DFT results

Task: estimate the r²SCAN+rVV10 result for one Ca atom on free-standing graphene with a four-atom vacancy (one C plus its three nearest neighbours removed) whose 6 rim atoms each carry one H (where it lands).
Answer: distance of closest approach between Ca and H atoms 2.39 Å